First-principles data

Task: estimate the optB86b-vdW result for TlF [R-3c].
Answer: calculated band gap 2.52 eV